DFT results

Compound  Space group  Functional  Remark  Result
LiBa₂RuO₆  Fm3̄m, #225  GGA-PBEsol  -  lowest optical phonon at the zone centre (negative if imaginary) 112.2 cm⁻¹
NaSc₂SbO₆  R3, #146  HSE  -  volume 12.2 Å³ per atom
Li₂LaSbTe₃S  Pm, #6  PET-OMat-S+D3(BJ) (machine-learned potential)  -  formation energy -1.04 eV per atom
CuZrN₂  P3m1, #156  PET-MAD-S 1.6 (machine-learned potential)  -  volume 11.8 Å³ per atom
Cu₂MgCl₄  C2, #5  GGA-PBEsol  -  volume 21.5 Å³ per atom
La₆C₂SnSb  Fm3̄m, #225  HSE03  -  density of states within about 0.2 eV of the Fermi level 0.537 states/eV per atom; shear modulus (Hill average) 45.14 GPa; Young's modulus (Hill average) 110.6 GPa; elastic constant C11 142.3 GPa; elastic constant C12 29.23 GPa; elastic constant C44 38.82 GPa
ZrNbCoSi2  I-4m2  mBEEF  -  density of states within about 0.2 eV of the Fermi level 0.523 states/eV per atom; spin polarisation near the Fermi level 4.06 %; largest spin moment on one atom 1.483 μB
PbAl₂ZrO₆  R32, #155  SevenNet-l3i5+D3(BJ) (machine-learned potential)  without LO-TO splitting  highest zone-center phonon frequency 762 cm⁻¹
SrPdFeAs₂  F222, #22  MN15-L  -  net magnetic moment 0.00 μB per atom
MnNiAl₂  P4/mmm, #123  MS0  -  formation energy -0.52 eV per atom
ordered IrRhZnAl₀.₇₅Ga₀.₂₅  P4̄2m, #111  HSE  -  formation energy -0.84 eV per atom
Zr₆GeP₂  P6̄2m, #189  r2SCAN+SOC  -  volume 19.3 Å³ per atom